Q: What does HSE06@PBE give for PbSnTe2 in Amm2?
A: The calculated direct band gap is 1.044 eV.

Task: estimate the HSE06 result for SrHN(001) in Cmcm, #63 (thickness t = 13.6 Å).
Answer: calculated direct band gap 2.349 eV